Computed values

[transition-state theory on RPBE with r2SCAN+rVV10's prefactor] single Pt atom adsorbed on Cu(111) (remark: the same calculation in r2SCAN+rVV10 missed its lab check on barriers; only a scale, as the barrier is under 3 kT): hopping rate per path in the easiest direction at 25 °C = 3.9e+11 s⁻¹, hopping rate per path in the easiest direction at 100 °C = 5.3e+11 s⁻¹, hopping rate per path in the easiest direction at 250 °C = 7.7e+11 s⁻¹, hopping rate per path in the easiest direction at 400 °C = 9.4e+11 s⁻¹